Simulation summary

At the r2SCAN level, Al3 B1 C1 (space group P6_3/mmc, No. 194) shows a shear modulus of 141 GPa and a Young's modulus of 324 GPa.

According to PBEsol, B1 ScAs has a shear modulus of 57 GPa and a Young's modulus of 143 GPa.

At the r2SCAN level, N3 Y4 (space group R-3m, No. 166) shows a shear modulus of 56 GPa and a Young's modulus of 145 GPa.

At the r2SCAN level, Ag1 Al1 Zn1 (space group Amm2, No. 38) shows a shear modulus of 49 GPa and a Young's modulus of 126 GPa.

At the r²SCAN+U level, α-FeSO4 (space group Cmcm, No. 63) shows a shear modulus of 41 GPa and a Young's modulus of 104 GPa.

According to r²SCAN+rVV10, Cd7 Cr1 Cu16 S16 Sn8 Te16 (space group Fmm2, No. 42) has a shear modulus of 20 GPa and a Young's modulus of 55 GPa.

According to r2SCAN, orthorhombic Lu2W3O12 has a shear modulus of 20 GPa and a Young's modulus of 50 GPa.

According to r2SCAN, Ga1 O4 Ta1 (space group C2/m, No. 12) has a shear modulus of 71 GPa and a Young's modulus of 191 GPa.

According to r2SCAN, Mo1 Ti2 Zn1 (space group Fm-3m, No. 225) has a shear modulus of 49 GPa and a Young's modulus of 134 GPa.

According to r²SCAN+rVV10, La1 Zn5 (space group P6/mmm, No. 191) has a shear modulus of 42 GPa and a Young's modulus of 108 GPa.

According to r²SCAN+rVV10, Cu5 K2 Te5 (space group Cmcm, No. 63) has a shear modulus of 15 GPa and a Young's modulus of 38 GPa.

According to r2SCAN, Cr3 Rh5 (space group Amm2, No. 38) has a shear modulus of 111 GPa and a Young's modulus of 282 GPa.

According to r2SCAN, Sr4Ru2O9 (space group P321) has a shear modulus of 48 GPa and a Young's modulus of 123 GPa.

At the r²SCAN+U+rVV10 level, Ti2V4O9 (space group C2/c) shows a shear modulus of 88 GPa and a Young's modulus of 232 GPa.

According to r2SCAN, Ca2 K3 O6 Ru1 (space group C2/m, No. 12) has a shear modulus of 49 GPa and a Young's modulus of 124 GPa.

At the r2SCAN level, As1 Ni1 Ti1 (space group Pnma, No. 62) shows a shear modulus of 72 GPa and a Young's modulus of 191 GPa.

At the r2SCAN level, Ba3 Bi4 Li4 (space group Immm, No. 71) shows a shear modulus of 22 GPa and a Young's modulus of 54 GPa.

At the r2SCAN level, Er1 O4 Pa1 (space group P4/mmm, No. 123) shows a shear modulus of 96 GPa and a Young's modulus of 252 GPa.

At the r2SCAN level, Cu11In9 (space group P2/m) shows a shear modulus of 46 GPa and a Young's modulus of 120 GPa.

At the r²SCAN+U level, Ni8 O32 Rh15 V1 (space group Cm, No. 8) shows a shear modulus of 44 GPa and a Young's modulus of 122 GPa.

According to r2SCAN, SrZnOSe (space group P63mc) has a shear modulus of 31 GPa and a Young's modulus of 79 GPa.

According to r2SCAN, Co2 Ga3 La3 (space group C2/m, No. 12) has a shear modulus of 32 GPa and a Young's modulus of 82 GPa.

At the r²SCAN+rVV10 level, As2 Cu1 Sr1 Zn1 (space group P3m1, No. 156) (NM calculation) shows a shear modulus of 27.8 GPa and a Young's modulus of 73.4 GPa.

At the r²SCAN+rVV10 level, Gd1 Si1 Zn1 (space group P-6m2, No. 187) shows a shear modulus of 71 GPa and a Young's modulus of 170 GPa.

According to r²SCAN+U, Zn2MnPd2O8 (space group C2/m) has a shear modulus of 32 GPa and a Young's modulus of 89 GPa.

According to r²SCAN+rVV10, Ca1 O6 Pb1 Te1 (space group P312, No. 149) has a shear modulus of 48 GPa and a Young's modulus of 125 GPa.

According to r2SCAN, Co4 Fe3 Mn1 (space group Im-3m, No. 229) has a shear modulus of 125 GPa and a Young's modulus of 311 GPa.

At the r²SCAN+rVV10 level, K3TeF7 (space group Cm) shows a shear modulus of 9 GPa and a Young's modulus of 24 GPa.

According to r2SCAN, CaRh4Ge6 (space group I-42m) has a shear modulus of 64 GPa and a Young's modulus of 166 GPa.

According to PBEsol, FeB-type HfSi has a shear modulus of 102 GPa and a Young's modulus of 252 GPa.

At the PBEsol level, cubic BaMoO3 shows a shear modulus of 98 GPa and a Young's modulus of 253 GPa. Measurements on it find a shear modulus of 94 GPa (cubic perovskite).

At the r²SCAN+rVV10 level, Rb2MgSiTe4 (space group I-42m) shows a shear modulus of 12 GPa and a Young's modulus of 31 GPa.